Computed values

rev-vdW-DF2 predicts that WO adsorbed on Si-terminated tetragonal WSi2(112) (remark: this method missed its lab check) has an E_form (ref. W(s), H2O(g), H2(g)) of -0.41 eV.
r2SCAN predicts that the As_{Ga}–O_{As} complex in ZB gallium(III) arsenide (charge -1, Cs symmetry, atom: the defect's O, with 2 Ga as neighbours) (remark: may depend on the cell's size and k-points) has a Ga–O–Ga bond angle of 133 degrees.
DD-RSH-CAM predicts that the point defect S_{O} in ζ-niobia (8f Wyckoff site, 2 Nb neighbours, mean distance 1.94 Å) has a shortest S–O separation, defect charge +6 of 1.47 Å, a magnitude of the S displacement from its lattice site for defect charge +6 of 1.58 Å, a shortest S–O separation, defect charge +4 of 1.54 Å, a magnitude of the S displacement from its lattice site for defect charge +4 of 1.52 Å, a shortest S–Nb separation, defect charge 0 of 2.18 Å and a magnitude of the S displacement from its lattice site for defect charge 0 of 0.50 Å.
rev-vdW-DF2 predicts that S substituting for Co at the coincidence interface of B20 CoSi(001) with two sheets of graphene (one solute atom per 0.77 nm², matched at 4:15 surface cells, rotated by 15°, graphene strained by 0.8% and -3%) (remark: not checked against measurements; an idealized interface, with no sites tried inside the graphene; the interface was relaxed in a higher electronic state; the solute relaxes over 1 Å off that site) has a solute binding energy at the most stable site relative to a substitutional site in bulk CoSi, negative if bound of -4.22 eV.
HSE06 predicts that the point defect W_{Si} in zinc-blende Si0.5Ge0.5 in F-43m (atomically ordered alloy, net magnetization 2 μB/cell (q = 0), 1 μB/cell (q = -1)) (remark: the same atoms are lower as another defect; the spin is unsure; such barriers missed their lab check, and real ones can be far lower) has a classical electron capture barrier at charge 0 from the configuration coordinate diagram of 0.00 eV and a non-radiative electron-capture barrier by Marcus theory, starting from charge state 0 of 0.00 eV.
RPBE predicts that a single W adatom on W(110) with 25% of the surface-layer atoms replaced by Ni (remark: the same calculation in r2SCAN+rVV10 missed its lab check on metal adatoms; the added element's arrangement is assumed) has an atomic adsorption energy with respect to the isolated atom (negative means binding) of -6.565 eV.
rev-vdW-DF2//PBE0-D3(BJ) gives the gas-phase reaction W2O2F8 → 2 WOF4 (remark: not checked against measurements) a reaction enthalpy for dissociation at 298 K of 39.9 kJ/mol.
HSE06 gives an N atom (bonded to 4 Si at 1.79 to 2.03 Å; 4.6 Å from the defect's centre; 3.0 Å into the amorphous Si3N4 from the interface) at an O vacancy (charge +2; 0.4 Å into the amorphous Si3N4 from the interface) in a stack of SiO2 film on Si3N4 (remark: one small model of the interface) an IAO partial charge on N in the ground state of -1.01 e.